We ran transition-state theory on HSE06-D3(BJ)//r²SCAN+rVV10 with a CCSD(T) cluster correction on the reaction N-Ti(NH2)2(NMe2)* + NH3 → N-Ti(NH2)3* + HNMe2 (co-reactant's ligand exchange; following N-H* + Ti(NMe2)4 → N-Ti(NMe2)3* + HNMe2 and then N-Ti(NMe2)3* + NH3 → N-Ti(NH2)(NMe2)2* + HNMe2 and then N-Ti(NH2)(NMe2)2* + NH3 → N-Ti(NH2)2(NMe2)* + HNMe2; the grafted Ti is bonded to one NH of the surface) on β-Si3N4(0001) surface with 6.0 NH2/nm² and 6.0 NH/nm² (1.50 nm² supercell) (remark: r2SCAN+rVV10 missed its lab check on barriers) and found that its log10 of the number of barrier crossings per second per free site from the gas at 1 Torr and 100 °C is -4.6, its log10 of the number of barrier crossings per second per free site from the gas at 1 Torr and 200 °C is -3.2, its log10 of the number of barrier crossings per second per free site from the gas at 1 Torr and 300 °C is -2.2, its log10 of the number of barrier crossings per second per free site from the gas at 1 Torr and 400 °C is -1.5, its base-10 logarithm of the forward reaction rate constant (s⁻¹) from the adsorbed complex at 100 °C is 0.1 and its base-10 logarithm of the forward reaction rate constant (s⁻¹) from the adsorbed complex at 200 °C is 2.8. When the etch step (*O)SiF3 + F(g) → *O• + SiF4(g) (F• breaking the last Si-O back bond, from the Si side; once the site has reacted with 1 HF) on low quartz SiO2(0001) with 9.7 F per square nanometre (1.44 nm² surface cell) is calculated with transition-state theory on HSE06-D3(BJ)//r²SCAN+rVV10 (remark: this method missed its lab check on barriers; semilocal DFT tends to lower or remove radicals' barriers), the common logarithm of the reaction frequency per free site in s⁻¹ at 25 °C, gas supplied at 1 Torr is -3.4, the common logarithm of the reaction frequency per free site in s⁻¹ at 250 °C, gas supplied at 1 Torr is -0.3 and the common logarithm of the reaction frequency per free site in s⁻¹ at 600 °C, gas supplied at 1 Torr is 1.5. When the etch step (*Ge)3GeBr + H2O(g) → (*Ge)2GeBr(OH) + *GeH (H2O breaking the Ge-Ge back bond) on Ge(111) terminated with one H per outermost Ge atom (1.25 nm² surface cell) is calculated with transition-state theory on RPBE//r²SCAN+rVV10 (remark: r2SCAN+rVV10 missed its lab check on barriers), the common logarithm of the reaction frequency per free site in s⁻¹ at 25 °C, gas supplied at 1 Torr is -38.8, the common logarithm of the reaction frequency per free site in s⁻¹ at 250 °C, gas supplied at 1 Torr is -21.2 and the common logarithm of the reaction frequency per free site in s⁻¹ at 600 °C, gas supplied at 1 Torr is -11.6.